DFT results

Q: What does r2SCAN give for Hf5Fe4Ru in P4/mmm?
A: The states at Fermi level with spin-orbit coupling is 0.28 per eV per atom and the cohesive energy with spin-orbit coupling is 5.75 eV/atom.

Task: estimate the r2SCAN shifted to the HSE06 gap result for YAcW2N6 in C2/c, #15.
Answer: refractive index at long wavelengths 2.53, electronic permittivity 6.38, refractive index at 589 nm 2.67, birefringence at long wavelengths 0.141, birefringence at 589 nm 0.159 and Abbe number 14